* reactant complex of the gas-phase abstraction Si(CH3)3(N(CH3)2) + Cl → Si(CH2)(CH3)2(N(CH3)2) + HCl, S = 1/2: ωB97X-D3(BJ) S_rel (298 K, 1 bar, separated reactants as zero) -125.8 J/(mol K), r_N–Cl (extra reactant–reactant bond) 2.40 Å, Mayer bond order of the extra nitrogen–chlorine bond connecting the two reactant fragments 0.42, Hirshfeld fragment charge (first reactant) 0.28 e, net spin population on the first reactant fragment 0.48
* amorphous-phase Ga2O3, Ga atom (bonded to 5 O; 3.06 Å from the defect) at an O vacancy holding one H (charge -1; as H on metal; the missing O was bonded to 3 Ga; nearest metals Ga at 1.7 Å, Ga at 1.7 Å, Ga at 2.0 Å, Ga at 3.3 Å and Ga at 3.3 Å): r2SCAN (remark: not checked against measurements; a learned potential made the glass; metals trap two of the electrons; without the cell's charged background, about 0.2 eV higher per unit of positive charge; with the core hole its sign may differ) Ga 1s binding energy shift in the initial-state approximation, relative to the Ga mean in the pristine film -0.54 eV, initial-state Ga 1s core-level shift (CLS) from the same atom's binding energy in the pristine structure -0.13 eV
* Si(100)(2×1) with two H atoms per dimer (one on each Si), etch step (*Si)2(*SiH)Si• + XeF2(g) → (*Si)2(*SiH)SiF + XeF(g) (the dangling bond taking F from XeF2), periodic slab with a lateral area of 1.18 nm²: RPBE//r²SCAN+rVV10 (remark: not checked against measurements; other bonds change too) energy of reaction for infinitely separated reactants and products -2.99 eV, relative energy of the adsorbed product state (separated reactants = 0) -5.44 eV, desorption energy E_des of the volatile product 2.45 eV
* short-circuited TaN(111)/Hf0.5Zr0.5O2(001)/TaN(111) capacitor with a polar Pca2_1 film and Ta-terminated electrodes, N = 10 cation planes, ordered alloy, strained rock-salt TaN fitted to the film, atomically sharp single-domain model, polarization referenced to cubic fluorite, plane index rising from the interface P points away from: r²SCAN+rVV10 (remark: not checked against measurements; an electrode reconstructed) layer-averaged cation Bader charge (cation layer 7) 2.67 e, layer-averaged cation Bader charge (cation layer 8) 2.67 e, layer-averaged cation Bader charge (cation layer 9) 2.66 e, layer-averaged cation Bader charge (cation layer 10) 2.16 e
* ScF3(100) at its fivefold site, ligand transfer F* + HCOOH → HCOO* + HF, which hands HCOO to a top Sc atom (originally bonded to 5 F), lateral cell area of 1.62 nm²: r²SCAN+rVV10 (remark: not checked against measurements) E_ads before reaction (negative = bound) -1.82 eV, reaction energy with products still adsorbed, relative to the separated reactants -1.52 eV, energy of reaction from isolated reactants to desorbed products, with the surface in its most stable structure found -0.75 eV
* the reaction Ru(PhEt)(chd)* → Ru(chd)* + PhEt* on Ru(0001) precovered with 7.5 CO per nm², 1.59 nm² cell, PhEt: ethylbenzene, chd: 1,3-cyclohexadiene: RPBE//rev-vdW-DF2 (remark: DFT didn't follow the whole path; the saddle is mainly another motion than the bond's breaking; the reactant is unbound in this method, so this means little) activation energy from the adsorbed reactant 1.52 eV
* bilayer of α-In2Se3-type In2S3 (fourfold side up) on α-In2Se3-type In2S3 (fourfold side down) sliding from AbBcA BcAaB to AbBcA CaBbC stacking, stacking listed bottom to top, anions in uppercase: rev-vdW-DF2 (remark: not checked against measurements; this method probably binds layers somewhat too strongly) interlayer binding energy (in AbBcA BcAaB stacking) 17.00 meV/Å²
* the aqueous cleavage of the Si-N bond of Si(NH2)F2-N(SiH3)2 (a cluster model of silicon nitride) by HF with H3PO4, 3 further explicit waters, etchant at 1 mol/L, its parts already together, associative path: r²SCAN-D4/SMD//B3LYP-D4 (remark: this method missed its lab check; a structure keeps a stray imaginary mode) Gibbs free energy change from the separated reactants to the second intermediate, an adduct, at 25 °C -51.9 kJ/mol